First-principles data

Calculations on H abstraction from H₂O* forming OH* and H* on Ru(101̄5) functionalized with 1.8 acac per nm² (1.69 nm² cell, acac: acetylacetonate) with harmonic transition-state theory on rev-vdW-DF2 (remark: this method missed its lab check on clean surfaces' barriers; the barrier may be far too high, as the path may not begin at the reactant's lowest pose; any barrier to entering the layer is left out) yield a log10 of the reaction probability per collision from the gas (300 °C, if the layer doesn't block it) of -0.9. With r2SCAN, we obtain for a free-standing 1.56 nm diameter [0001] nanowire of MoP (P-6m2) (42 atoms per repeat, as Mo21P21) (remark: not checked against measurements; magnetic here, unlike the bulk, perhaps spuriously) an excess energy over the bulk crystal (0 K) of 0.553 eV/atom and an excess energy per nominal surface area (0 K) of 2.39 J/m².